DFT results

crystal, space group, theory, mean atomic volume [A^3/atom]
tetragonal W₂Au₃Zn, P4/mmm, MS2, 15.6